DFT (r2SCAN) gives Hf2ZrAgN (space group P4/mmm) a Hf 5d electron count per atom (filled states) of 2.9, a band center ε_5d − E_F of occupied Hf states of -2.40 eV, a Zr 4d electron count per atom (filled states) of 2.9, a band center ε_4d − E_F of occupied Zr states of -2.27 eV, an Ag 4d electron count per atom (filled states) of 9.6 and a band center ε_4d − E_F of occupied Ag states of -5.17 eV.
DFT (r2SCAN) predicts that orthorhombic Rh3Co3V2 (space group Pmmm) has a V 3d electron count per atom (filled states) of 3.8, a band center ε_3d − E_F of occupied V states of -2.56 eV, a Co 3d electron count per atom (filled states) of 7.7, a band center ε_3d − E_F of occupied Co states of -2.60 eV, a Rh 4d electron count per atom (filled states) of 8.3 and a band center ε_4d − E_F of occupied Rh states of -3.25 eV.
DFT (r2SCAN) predicts that rhombohedral ScLuO2 (space group R-3m) has a Lu 5d electron count per atom (filled states) of 1.3, a band center ε_5d − E_F of occupied Lu states of -5.83 eV, a Lu 4f electron count per atom (filled states) of 14, a band center ε_4f − E_F of occupied Lu states of -5.20 eV, a Sc 3d electron count per atom (filled states) of 1.5 and a band center ε_3d − E_F of occupied Sc states of -2.46 eV.
r²SCAN+rVV10 gives triclinic C3H10N10O (space group P-1) a N 2p electron count per atom (filled states) of 3.4 and a band center ε_2p − E_VBM of occupied N states of -5.24 eV.
DFT (r2SCAN) predicts that Mn2N (space group C2/m) has a Mn 3d electron count per atom (filled states) of 5.4, a band center ε_3d − E_F of occupied Mn states of -3.19 eV, a N 2p electron count per atom (filled states) of 4.4 and a band center ε_2p − E_F of occupied N states of -5.29 eV.
r²SCAN+rVV10 gives BaAg2Se2 (space group I41/amd) an Ag 4d electron count per atom (filled states) of 9.8, a band center ε_4d − E_VBM of occupied Ag states of -3.16 eV, a Ba 5p electron count per atom (filled states) of 6.0, a band center ε_5p − E_VBM of occupied Ba states of -12.23 eV, a Se 4p electron count per atom (filled states) of 5.1 and a band center ε_4p − E_VBM of occupied Se states of -1.76 eV.
r²SCAN+U gives cubic CrEuF6 (space group Fm-3m) a F 2p electron count per atom (filled states) of 5.6 and a band center ε_2p − E_VBM of occupied F states of -3.50 eV.
DFT (r2SCAN) predicts that BaYb(CN2)Cl2 (space group Cm) has a C 2p electron count per atom (filled states) of 1.9, a band center ε_2p − E_VBM of occupied C states of -8.04 eV, a N 2p electron count per atom (filled states) of 4.0, a band center ε_2p − E_VBM of occupied N states of -6.24 eV, a Cl 3p electron count per atom (filled states) of 5.6 and a band center ε_3p − E_VBM of occupied Cl states of -6.10 eV.
DFT (r2SCAN) predicts that Au8GaSb2 (space group C2/m) has a Sb 5s electron count per atom (filled states) of 1.8, a band center ε_5s − E_F of occupied Sb states of -9.48 eV, a Sb 5p electron count per atom (filled states) of 3.3 and a band center ε_5p − E_F of occupied Sb states of -3.73 eV.
DFT (r2SCAN) predicts that monoclinic Au2Pd8Te (space group C2/m) has a Te 5p electron count per atom (filled states) of 3.7 and a band center ε_5p − E_F of occupied Te states of -5.52 eV.
r²SCAN+rVV10 gives tetragonal InAg3Ba2Sb4 (space group P-4m2) an In 5p electron count per atom (filled states) of 2.1, a Sb 5s electron count per atom (filled states) of 1.7, a band center ε_5s − E_F of occupied Sb states of -9.55 eV, a Sb 5p electron count per atom (filled states) of 4.0 and a band center ε_5p − E_F of occupied Sb states of -2.96 eV.
r²SCAN+rVV10 gives monoclinic Yb2GeSe4 (space group P21/m) a Se 4p electron count per atom (filled states) of 4.5 and a band center ε_4p − E_F of occupied Se states of -3.73 eV.
r²SCAN+rVV10 gives KCdSbSe3 (space group P21/m) a Sb 5p electron count per atom (filled states) of 2.4, a Se 4p electron count per atom (filled states) of 4.8 and a band center ε_4p − E_VBM of occupied Se states of -1.91 eV.
r²SCAN+rVV10 predicts that La6RhBi2 (space group P-62m) has a Bi 6s electron count per atom (filled states) of 1.6, a band center ε_6s − E_F of occupied Bi states of -10.88 eV, a Bi 6p electron count per atom (filled states) of 3.5 and a band center ε_6p − E_F of occupied Bi states of -2.53 eV.
DFT (r2SCAN) predicts that triclinic SbO5S (space group P-1) has a Sb 5s electron count per atom (filled states) of 1.3, a band center ε_5s − E_VBM of occupied Sb states of -6.66 eV, a Sb 5p electron count per atom (filled states) of 1.1, a band center ε_5p − E_VBM of occupied Sb states of -6.40 eV, a S 3p electron count per atom (filled states) of 1.2 and a band center ε_3p − E_VBM of occupied S states of -7.58 eV.
DFT (r2SCAN) gives YPdGa4 (space group Cmcm) a Ga 4p electron count per atom (filled states) of 2.1 and a band center ε_4p − E_F of occupied Ga states of -3.65 eV.
DFT (r2SCAN) predicts that hexagonal YbC6 (space group P63/mmc) has an Yb 5d electron count per atom (filled states) of 1.2, a band center ε_5d − E_F of occupied Yb states of -3.17 eV, an Yb 4f electron count per atom (filled states) of 13.8, a band center ε_4f − E_F of occupied Yb states of -0.82 eV, a C 2p electron count per atom (filled states) of 2.9 and a band center ε_2p − E_F of occupied C states of -8.12 eV.
DFT (r2SCAN) gives ZrCrSi2 (space group Immm) a Zr 4d electron count per atom (filled states) of 3.2, a band center ε_4d − E_F of occupied Zr states of -2.68 eV, a Cr 3d electron count per atom (filled states) of 5.3, a band center ε_3d − E_F of occupied Cr states of -2.15 eV, a Si 3p electron count per atom (filled states) of 2.8 and a band center ε_3p − E_F of occupied Si states of -3.62 eV.
DFT (r2SCAN) predicts that tetragonal YAsSe (space group P4/nmm) has an Y 4d electron count per atom (filled states) of 1.9, an As 4s electron count per atom (filled states) of 1.7, a band center ε_4s − E_F of occupied As states of -10.48 eV, an As 4p electron count per atom (filled states) of 3.4, a band center ε_4p − E_F of occupied As states of -2.79 eV and a Se 4p electron count per atom (filled states) of 4.6.
DFT (r2SCAN) gives orthorhombic TiP2 (space group Pnma) a Ti 3d electron count per atom (filled states) of 3.0, a band center ε_3d − E_F of occupied Ti states of -3.04 eV, a P 3p electron count per atom (filled states) of 3.5 and a band center ε_3p − E_F of occupied P states of -4.68 eV.
DFT (r2SCAN) predicts that HfIr6Ga5 (space group Immm) has a Hf 5d electron count per atom (filled states) of 3.0, a band center ε_5d − E_F of occupied Hf states of -4.06 eV, an Ir 5d electron count per atom (filled states) of 8.1, a band center ε_5d − E_F of occupied Ir states of -3.24 eV, a Ga 4s electron count per atom (filled states) of 1.0 and a band center ε_4s − E_F of occupied Ga states of -8.30 eV.
DFT (r2SCAN) predicts that tetragonal In3AgPt12 (space group P4/mmm) has a Pt 5d electron count per atom (filled states) of 9.0, a band center ε_5d − E_F of occupied Pt states of -3.12 eV, an Ag 4d electron count per atom (filled states) of 9.8, a band center ε_4d − E_F of occupied Ag states of -4.46 eV, an In 5s electron count per atom (filled states) of 1.1 and a band center ε_5s − E_F of occupied In states of -6.67 eV.
r²SCAN+U gives ZrTiF6 (space group R-3m) a Zr 4d electron count per atom (filled states) of 1.5, a band center ε_4d − E_VBM of occupied Zr states of -8.25 eV, a Ti 3d electron count per atom (filled states) of 2.3, a band center ε_3d − E_VBM of occupied Ti states of -1.32 eV, a F 2p electron count per atom (filled states) of 5.6 and a band center ε_2p − E_VBM of occupied F states of -7.30 eV.
DFT (r2SCAN) gives Y3Rh2 (space group P4/mbm) an Y 4d electron count per atom (filled states) of 1.9, a band center ε_4d − E_F of occupied Y states of -2.09 eV, a Rh 4d electron count per atom (filled states) of 8.5 and a band center ε_4d − E_F of occupied Rh states of -2.34 eV.
r²SCAN+rVV10 gives Au4Br3Cl (space group Cmm2) an Au 5d electron count per atom (filled states) of 9.7, a band center ε_5d − E_VBM of occupied Au states of -3.38 eV, a Br 4p electron count per atom (filled states) of 5.3, a band center ε_4p − E_VBM of occupied Br states of -3.57 eV, a Cl 3p electron count per atom (filled states) of 5.4 and a band center ε_3p − E_VBM of occupied Cl states of -4.22 eV.
DFT (r2SCAN) gives orthorhombic Ag5Mg5Ca2 (space group Pmmm) an Ag 4d electron count per atom (filled states) of 9.9 and a band center ε_4d − E_F of occupied Ag states of -5.15 eV.
r²SCAN+rVV10 gives triclinic C12H36Br8N6O2Pd3 (space group P-1) a N 2p electron count per atom (filled states) of 4.0, a band center ε_2p − E_VBM of occupied N states of -6.78 eV, a H 1s electron count per atom (filled states) of 0.6, a band center ε_1s − E_VBM of occupied H states of -6.10 eV, a Pd 4d electron count per atom (filled states) of 8.9 and a band center ε_4d − E_VBM of occupied Pd states of -1.38 eV.
DFT (r2SCAN) gives trigonal Ag2LaSrGe2 (space group P-3m1) a Ge 4s electron count per atom (filled states) of 1.5, a band center ε_4s − E_F of occupied Ge states of -8.04 eV, a Ge 4p electron count per atom (filled states) of 3.5 and a band center ε_4p − E_F of occupied Ge states of -1.55 eV.
DFT (r2SCAN) predicts that LaNi2B (space group P6222) has a B 2p electron count per atom (filled states) of 2.5 and a band center ε_2p − E_F of occupied B states of -3.16 eV.
DFT (r2SCAN) predicts that tetragonal IrNiSrB2 (space group I-4m2) has a Ni 3d electron count per atom (filled states) of 8.8, a band center ε_3d − E_F of occupied Ni states of -2.81 eV, an Ir 5d electron count per atom (filled states) of 7.9, a band center ε_5d − E_F of occupied Ir states of -4.43 eV, a B 2p electron count per atom (filled states) of 2.7 and a band center ε_2p − E_F of occupied B states of -3.87 eV.
DFT (r2SCAN) gives hexagonal GaAg2Sc (space group P63/mmc) a Ga 4p electron count per atom (filled states) of 2.8 and a band center ε_4p − E_F of occupied Ga states of -2.77 eV.
DFT (r2SCAN) gives Pd8BiSe2 (space group P-1) a Pd 4d electron count per atom (filled states) of 9.3, a band center ε_4d − E_F of occupied Pd states of -2.72 eV, a Bi 6s electron count per atom (filled states) of 1.8, a band center ε_6s − E_F of occupied Bi states of -11.26 eV, a Bi 6p electron count per atom (filled states) of 3.0 and a band center ε_6p − E_F of occupied Bi states of -4.00 eV.